Crystal; Case; Method; Remark; Peak cross-section of the O K-edge absorption (1st of 3 peaks) [Mb]; Peak cross-section of the O K-edge absorption (2nd of 3 peaks) [Mb]; Peak cross-section of the O K-edge absorption (3rd of 3 peaks) [Mb]
amorphous InGaZnO4 of low density (4.75 g/cm³); O atom (neighbours Zn at 1.87 Å (which has 4 O), Zn at 1.99 Å (4 O), Zn at 2.06 Å (5 O), In at 2.24 Å (5 O)), defect-free, quenched sample 3, 1 eV broadening, energy scale calibrated to ZnO's measured peak; r²SCAN with a full core hole; "not checked against measurements; a learned potential made the glass"; 1.03; 0.61; 0.58